Simulation summary

Calculations on a free pair of neutral magnesium and arsenic atoms (lowest electronic state found, classical scattering by the repulsive part of the potential, As striking Mg at rest, by laboratory energy) with scalar-relativistic r2SCAN (remark: not checked against measurements) yield a nuclear stopping cross-section S$_{n}$(E) at E = 408 eV of 464 eV Å², a nuclear stopping cross-section S$_{n}$(E) at E = 1225 eV of 807 eV Å², a nuclear stopping cross-section S$_{n}$(E) at E = 4083 eV of 1340 eV Å² and a nuclear stopping cross-section S$_{n}$(E) at E = 12248 eV of 1830 eV Å².

Calculations on tetragonal (P42/nmc) HfO2 with Gd on 6.25% of the cation sites and compensating vacancies on 1.56% of the O sites (clamped to the polar phase's (111) plane at +3% biaxial strain, in its own lowest orientation, one quasi-random Hf30Gd2O63 cell) with r2SCAN+rVV10 (remark: the tetragonal cell is distorted, and is tetragonal only on average) yield a crystallographic density of 10.128 g cm⁻³ and an effective polar phonon wavenumber of 252 1/cm.